Computed values

LDA predicts that tetragonal ordered Zr0.5Ti0.5Al3 [P4/nmm] (2 + 2 superlattice) has a formation energy per atom of -0.5 eV/atom.
GGA-PBEsol predicts that rhombohedral Sc2GeS [R-3m] has a formation energy per atom of -1.4 eV/atom.
r²SCAN gives Co2CuAl2 [I4mm] a formation energy per atom of -0.3 eV/atom.
PBEsol+D3(BJ) gives tetragonal CdGeN2 (cadmium germanium nitride) [I-42d] (remark: doubtful: it includes the strain energy of another functional's geometry) a formation energy per atom of -0.1 eV/atom.
optPBE-vdW predicts that trigonal CuPdAu2Ni2Sn4 [P3m1] (2 + 2 superlattice) (remark: doubtful: it includes the strain energy of another functional's geometry) has a formation energy per atom of -0.1 eV/atom.
r²SCAN gives tetragonal Pt3Rh3Mg4In2 [P4/mmm] (1 + 1 superlattice) a formation energy per atom of -0.7 eV/atom.
WC predicts that trigonal LaScAg2Cd2P4 [P3m1] (2 + 2 superlattice) (remark: doubtful: it includes the strain energy of another functional's geometry) has a formation energy per atom of -0.6 eV/atom.
LAK gives Cs2SnGeI6 [R3m] (2 + 2 superlattice) (remark: doubtful: it includes the strain energy of another functional's geometry) a formation energy per atom of -1.1 eV/atom.
GGA-PBEsol predicts that tetragonal Sc2Te3 (scandium sesquitelluride) [I4_1md] has a formation energy per atom of -0.8 eV/atom.
HSE06+D3(BJ) predicts that NbSeS [C2/m] has a formation energy per atom of -1.1 eV/atom.
r2SCAN+rVV10 gives orthorhombic PdAg4 [Immm] (remark: doubtful: it includes the strain energy of another functional's geometry) a formation energy per atom of 0.0 eV/atom.
PET-MAD-S 1.6 (machine-learned potential) predicts that monoclinic CaMgTaN3 [C2] has a formation energy per atom of -1.4 eV/atom.
r2SCAN+rVV10 predicts that hexagonal Pd2S [P6_3/mmc] has a formation energy per atom of -0.2 eV/atom.
PET-OMAD-S (machine-learned potential) predicts that TiVB2 [C2/m] (4 + 4 superlattice) has a formation energy per atom of -0.9 eV/atom.
TM predicts that orthorhombic CaCe3Se2S2 [Cmmm] (1 + 1 superlattice) (remark: doubtful: it includes the strain energy of another functional's geometry) has a formation energy per atom of -2.0 eV/atom.
HSE predicts that tetragonal HfZrCu2SnSiP2 [P-4m2] (2 + 2 superlattice) has a formation energy per atom of -0.6 eV/atom.
r2SCAN+D3(BJ) gives LaZr2Si [Cmcm] (remark: doubtful: it includes the strain energy of another functional's geometry) a formation energy per atom of -0.5 eV/atom.
LDA predicts that WV2Re2Al [Pm] (2 + 2 superlattice) (remark: doubtful: it includes the strain energy of another functional's geometry) has a formation energy per atom of 0.0 eV/atom.
PET-OMat-S (machine-learned potential) gives orthorhombic Hf3SnN [Cmcm] a formation energy per atom of -1.0 eV/atom.
HSE gives Ag2CuNi [Cmmm] (1 + 1 superlattice) (remark: doubtful: it includes the strain energy of another functional's geometry) a formation energy per atom of 0.2 eV/atom.
GGA-PBEsol gives trigonal Ca2Ni3CuGe2 [P3m1] a formation energy per atom of -0.4 eV/atom.
OFR2 predicts that hexagonal TiMoMgC [P6_3mc] (remark: doubtful: it includes the strain energy of another functional's geometry) has a formation energy per atom of -0.3 eV/atom.
PET-OMat-S (machine-learned potential) gives MoCo3Ni4 [I4/mmm] a formation energy per atom of 0.0 eV/atom.
AM05 gives tetragonal Ba2NiPtRu2Ge4 [P-4m2] (1 + 1 superlattice) (remark: doubtful: it includes the strain energy of another functional's geometry) a formation energy per atom of -0.5 eV/atom.
GGA-PBEsol gives cubic ZrTl6 [Fm-3m] a formation energy per atom of 0.1 eV/atom.
LDA gives monoclinic Cd3Zn3S2Te4 [Pm] (remark: doubtful: it includes the strain energy of another functional's geometry) a formation energy per atom of -0.4 eV/atom.
r²SCAN predicts that rhombohedral Ba2CoGe [R3m] has a formation energy per atom of -0.2 eV/atom.
rVV10 predicts that a sheet of Mn2SSe2 has a formation energy per atom of -0.4 eV/atom.
LDA gives monoclinic VPdIr2Pt2 [Cm] (2 + 2 superlattice) (remark: doubtful: it includes the strain energy of another functional's geometry) a formation energy per atom of -0.2 eV/atom.
r²SCAN gives A15 V3Al a formation energy per atom of -0.2 eV/atom.
GAM predicts that cubic V6PdPt [Pm-3] (1 + 1 superlattice) has a formation energy per atom of -0.1 eV/atom.
vdW-DF2 predicts that rhombohedral Zr2InN [R-3m] (remark: doubtful: it includes the strain energy of another functional's geometry) has a formation energy per atom of -1.0 eV/atom.